Calculated properties

ΔSCF with r²SCAN (spin-purified singlet) gives the C_B(0,0) C_B(1,-1) C_B(2,0) C_N(-1,-1) C_N(0,0) C_N(1,-1) O_N(-1,-2) Be_B(0,-1) defect complex in hBN under (−1, −1)% strain a zero-phonon line of 1.815 eV.

VASP (PBE, k-mesh) gives OV⁰ in strained 3C-SiC with ε = (−1%, −1%, −1%) a zero-phonon line of 1.154 eV, a Huang-Rhys factor S of 1.46 and a Stark dipole along z of -1.06 D.

VASP (PBE, k-mesh) gives 3C-SiC:NV⁻ (cap Ge/Ge/Ge, strain ε = (−2%, −2%, +1.5%)) a zero-phonon line of 1.036 eV, a radiative lifetime of 85.2 ns and a Stark dipole along z of 1.28 D.